r2SCAN+rVV10 run on Ba2WS5 (space group Pnma) finished: volume = 27 A^3/atom
r2SCAN meta-GGA run on Sn4C (space group Pmma) finished: net magnetic moment μ = 0.0 μ_B/atom
DFT (PBEsol) run on Nb₃V₂N₆ (space group P6₃/mcm, no. 193) finished: net magnetic moment μ = 0.1 μ_B/atom
r2SCAN meta-GGA run on VCo3Be2 (space group P-3m1) finished: volume = 10 A^3/atom
r2SCAN meta-GGA run on Co₂GaB (space group Cmcm, no. 63) finished: ρ_calc = 8.23 g cm⁻³, energy relative to the most stable decomposition products = 151 meV per atom, E_coh per atom = 4.71 eV per atom, N(EF) = 0.43 per eV per atom
r2SCAN+rVV10 run on MnBi₂ (101̄3) (space group P3̄m1, no. 164) finished: specific surface energy = 0.4 J/m^2
r2SCAN meta-GGA run on Th₄NiC₂N₂ (space group I4/mmm, no. 139) finished: G-modulus = 68 GPa, modulus of elasticity = 178 GPa
r2SCAN meta-GGA run on MgGa2C2 (space group P3) finished: ρ_calc = 4.18 g cm⁻³, energy relative to the most stable decomposition products = 20 meV per atom, E_coh per atom = 4.59 eV per atom, N(EF) = 0.14 per eV per atom
the RPA on the spins' coupling (on r2SCAN+U's orbitals) run on La₂Cu(SeO₃)₄ (space group P2₁/c, no. 14) (remark: too small to rank the orders) finished: FM stabilisation energy in the random-phase approximation (RPA) = 0.0 meV per magnetic atom
r2SCAN meta-GGA run on Nb8Fe7IrSb8 (space group F-43m) finished: net magnetic moment μ = 0.0 μ_B/atom
r2SCAN meta-GGA run on V₅Mn₄C₂ (space group I4/mmm, no. 139) finished: G-modulus = 110 GPa, modulus of elasticity = 260 GPa
r2SCAN+U run on LaCu₂O₄ (space group C2/c, no. 15) finished: ρ_calc = 6.49 g cm⁻³, energy relative to the most stable decomposition products = -21 meV per atom
r2SCAN+rVV10 run on SnSiF (space group P2/c, no. 13) finished: E_f = -1.3 eV per atom
r2SCAN meta-GGA run on NiGa₃O₃ (space group Pm, no. 6) finished: ρ_calc = 6.77 g cm⁻³, energy relative to the most stable decomposition products = 61 meV per atom, E_coh per atom = 4.64 eV per atom, N(EF) = 0.14 per eV per atom
r2SCAN meta-GGA run on Mn₃Ni₈Al₅ (space group Pm3̄m, no. 221) finished: ρ_calc = 6.70 g cm⁻³, energy relative to the most stable decomposition products = 15 meV per atom, E_coh per atom = 4.59 eV per atom, N(EF) = 0.62 per eV per atom
r2SCAN+rVV10 run on tellurium disulfide (space group P3̄m1, no. 164), spin-restricted finished: E_f = 0.1 eV per atom
r2SCAN meta-GGA run on Ti₇WCo₁₆Si₈ (space group Fm3̄m, no. 225) finished: ρ_calc = 7.45 g cm⁻³, energy relative to the most stable decomposition products = 19 meV per atom, E_coh per atom = 5.42 eV per atom, N(EF) = 0.15 per eV per atom
r2SCAN+rVV10 run on Ba₂Sb (100) (space group I4/mmm, no. 139) finished: specific surface energy = 0.5 J/m^2
r2SCAN meta-GGA run on W3In (space group P21/m) finished: net magnetic moment μ = 0.0 μ_B/atom
r2SCAN+rVV10 run on Bi₂Mg₁₀Te₇ (621̄) (space group C2, no. 5) finished: specific surface energy = 0.5 J/m^2
HSE06 hybrid DFT run on Sr₄Y₄Mn₂Fe₃Zr₃O₂₄ (space group Cc, no. 9) finished: HSE06 mean altermagnetic band splitting = 0.279 eV
HSE06 hybrid DFT run on Lu₃RhO₆ (space group R3̄, no. 148) finished: calculated bandgap energy = 3.9 eV
r2SCAN+rVV10 run on Y₃AlSb₄ (space group Pmm2, no. 25), spin-restricted finished: volume = 30 A^3/atom
PET-MAD, harmonic, on a structure that the potential relaxed and DFT didn't run on Ag₂HfGeO₅ (space group P2₁/c, no. 14) finished: lowest Γ-point optical phonon frequency from a machine-learned potential (negative if imaginary) = 39 cm⁻¹, ω_max(Γ) (MLIP, no LO-TO splitting) = 860 cm⁻¹, minimum phonon frequency over cell-doubling q-points with a machine-learned interatomic potential (negative values denote imaginary frequencies) = 26 cm⁻¹, frequency of the most unstable phonon mode with a machine-learned interatomic potential (negative, or 0 if all modes are stable) = 0 cm⁻¹, maximum phonon frequency (machine-learning potential) = 869 cm⁻¹, ⟨ωph⟩ (ML potential) = 298 cm⁻¹